When the point defect Cs_Ba (7-fold site) in orthorhombic AlAs3Ba3 (space group Cmce) (1 in 12) is calculated with PET-OMAD-S+D3(BJ) (machine-learned potential), the substitutional energy is 1.90 eV.